{"compound": "tetragonal Li2Zn2AsP", "space_group": "P-4m2, tetragonal", "method": "LDA", "mixing energy relative to LiZnAs and LiZnP in the F-43m structure [meV/atom]": 4.089}